{"compound": "Cl₅Rb₃Zn", "space_group": "I4/mcm, tetragonal", "method": "r2SCAN+rVV10 shifted to the HSE06 gap", "photon energy hν at the 1 per micron onset of direct absorption [eV]": 5.87, "computed blueshift of the absorption onset from the bandgap [eV]": 0.11, "photon energy hν at the 10 per micron onset of direct absorption [eV]": 6.94, "α at 589 nm (direct transitions only) [per μm]": 0.00, "photovoltaic efficiency limit of a 0.5 μm film from direct optical transitions [%]": 0.0}
{"compound": "MnAu6", "space_group": "P4/mmm", "method": "DFT-r2SCAN", "bulk modulus K [GPa]": 127}